First-principles data

Formula, Case, Theory, Wiberg bond order from Si to the ligand's alcohol O, WBI of the Si–O bond to the ligand's carboxyl group, Smallest WBI between Si and coordinated OH⁻, Maximum Si–OH Wiberg bond index, Wiberg bond index (WBI) of the Si–water bond
[Si(C2H2O3)(OH)2(H2O)] (solvent: water), "trigonal bipyramidal, singlet, ligand bound by 1 alcohol O and 1 carboxyl O; ligand, in any protonation state: glycolate", ωB97M-V/SMD//B3LYP-D4 with no outer waters, 0.68, 0.51, 0.73, 0.74, 0.35